First-principles data

rev-vdW-DF2 predicts that BiGe₂S₅Sb (space group P3m1) has a mean atomic volume of 22.9 Å³/atom.
MACE-MPA-0 (machine-learned potential) predicts that Ag₂BaHfO₄ (space group C2/m) has a mean atomic volume of 18.5 Å³/atom.